Calculated properties

- InGaZnO4 (indium gallium zinc oxide) (P2/m, #10), pair made of N incorporated on the O sublattice and Si incorporated on the Ga sublattice, Ga and Zn ordered in rows, charge +1, spin 1/2, on the O site with 2 Ga and 2 Zn at a mean 2.03 Å, about C1 symmetry, nucleus: Zn with 4 O at 1.94 to 1.98 Å, 2.59 Å from the atom with the most spin: DD-PBE0 on HSE06 geometries (remark: the isotropic part lacks core polarization) isotropic hyperfine coupling constant of ⁶⁷Zn -14.1 MHz, ⁶⁷Zn anisotropic hyperfine constant b (A∥ = a + 2b) 1.54 MHz
- ZnO (zinc(II) oxide), Sb incorporated on the Zn sublattice, charge +2, spin 1/2, about C3v symmetry, nucleus: Zn with 4 O at 1.93 to 2.11 Å, 3.31 Å from the atom with the most spin, mean of 3 alike: HSE06 (remark: this charge is never the stable one; the isotropic part lacks core polarization) isotropic hyperfine coupling constant of ⁶⁷Zn -0.47 MHz, ⁶⁷Zn anisotropic hyperfine constant b (A∥ = a + 2b) 0.31 MHz